PBEsol predicts that tetragonal Pd1 Ru1 Sn2 Ta2 (space group #122) has an enthalpy of formation of -0.3 eV per atom.
r²SCAN predicts that a neutral native La interstitial in tetragonal Bi1 La14 Mg1 (space group #123) (32-atom supercell) has a DOS within ~0.4 eV of EF of 1.248 states/eV per atom.
SCAN+rVV10 gives rhombohedral Cd1 K2 P2 Rb2 (space group #160) an enthalpy of formation of -0.4 eV per atom.
PBEsol gives SnGe2Si13 (space group P-42m) a length of lattice vector a of 5.527 angstrom and a unit-cell parameter c of 11.05 angstrom.
r²SCAN gives Cu-site Pb in chalcopyrite CuBS2 (1-in-8 replacement) a ΔE_sub of 4.7 eV.
TM predicts that the (010) surface of Ga2O3 (space group Pbcn) (10.0 Å film) has an EA of 5.5 eV. Measurements on Ga2O3 (C2/m) find an electron affinity of 4 eV.
r²SCAN gives Nb2FeNiSn2 (space group I-42d) an enthalpy of formation of -0.2 eV per atom.
HSE06 gives C-site Si (site 3 of 3) in rhombohedral C3 Nb1 Ta1 W2 (space group #160) (1-in-12 replacement) a DOS within ~0.4 eV of EF of 0.345 states/eV per atom.
r²SCAN gives the (11-20) surface of PdCo2NiGe2 (space group P3m1) (8.0 Å film) a DOS within ~0.2 eV of EF of 0.524 states/eV per atom, a spin polarisation in the vicinity of the Fermi level of -18.22 % and a maximum atom-resolved spin moment of 1.736 μB.
r²SCAN gives Ba2LuInO5 (space group Cm) (remark: doubtful) a hole effective mass mh* harmonically averaged over directions of 3.382 m0.
r2SCAN0 predicts that monoclinic As1 P1 Rh1 (space group #14) has a median of the optical transition energies of 4.613 eV.
r2SCAN+rVV10 predicts that L12-ordered Fe3Pt(311) (d_slab = 5.5 Å) has a total magnetic moment per atom of 2.4 Bohr magnetons per atom.
LDA gives a neutral vacant N site (next to 1 B) in orthorhombic B1 Ga2 N3 (space group #44) (30-site supercell, all Δμ = 0 relative to the elemental phases) (remark: doubtful: it includes the strain energy of another functional's geometry) an E_form of 3.7 eV.
AK13 gives Bi substituting for Ta in B-Ta2O5 (space group C2/c) (1 in 8) a calculated widest band gap in the vicinity of the Fermi level of 2.184 eV and a calculated electronic gap between occupied and empty levels of 2.184 eV. In the lab, undoped Ta2O5 (phase not stated) shows a band gap of 3.9 eV.
vdW-DF predicts that the (001) surface of Ni4ZnO5 (space group Immm) (21.9 Å film) (remark: not the ground state) has a total magnetic moment per atom of 0.7 Bohr magnetons per atom.
PBEsol gives Co-site Ni (6-fold site) in CaCu5-type YCo5 (3.33% Ni doping) a length of lattice vector a of 4.828 angstrom, a unit-cell parameter c of 3.893 angstrom, an average of the 6 shortest interatomic distances from the doping site of 2.398 angstrom and a relative change in volume per atom of -0.007 %.